Calculated properties

Compound  Space group  System  Functional  Calculated band gap [eV]
tetragonal PtPd3Ni4  I4/mmm  -3% biaxial strain parallel to (001)  r2SCAN meta-GGA  0.00
V2Mn4GeSi  P4/mmm  P4/mmm order with 33% unlike pairs  r2SCAN meta-GGA  0.00
orthorhombic VCu2  Immm  -  optB88-vdW  0.00
SnGe5Pb2  Pmm2  -2.25% uniaxial strain along [001]  HSE06 hybrid DFT  0.00
RbMg4Sb3  P4/mmm  +0.5% uniaxial strain along [001]  DFT (PBEsol)  0.73
cubic TiAl7  Fm-3m  ε_biax = +2% in the (001) plane, all other strains zero  HSE06 hybrid DFT  0.00
monoclinic C12H6N2O2S2  P21/c  P = 6 GPa  DFT-LDA  0.75
orthorhombic La3CeCu2O8  Amm2  -  HSE06 hybrid DFT  0.00
Ca3In2O6  I4/mmm  at 3 GPa  r2SCAN+D4  1.62
Mg2C  Fm-3m  -1.5% biaxial strain in the (001) plane  TASK  1.30
rhombohedral Pb3CdTe4  R-3m  +2.4% biaxial strain parallel to (0001)  DFT-LDA  0.46
cubic Pb2ScBiO6  Fm-3m  -  r2SCAN meta-GGA  2.48